DFT results

Within HSE06+D3, monoclinic ordered Zr₀.₅Ti₀.₅S₂ (P2/m) (+3% biaxial strain in the (100) plane) is found to have a longest distance from Ti to its first shell of neighbours of 2.462 Å and a strain normal to the (100) plane of -1.098 %.
monoclinic TiNbSi₄ (C2/m) (-1.5% biaxial strain in the (001) plane) was studied in r²SCAN, where its longest distance from Ti to its first shell of neighbours equals 2.791 Å and its strain normal to the (001) plane equals 0.972 %.
Ti2Ga (Cmcm) was studied in r²SCAN, where its longest distance from Ti to its first shell of neighbours equals 3.034 Å.
monoclinic ordered Zr₀.₅Ti₀.₅N (C2/m) (-3% uniaxial strain along [100]) was studied in r²SCAN, where its longest distance from Ti to its first shell of neighbours equals 2.283 Å and its mean transverse strain equals 0.841 %.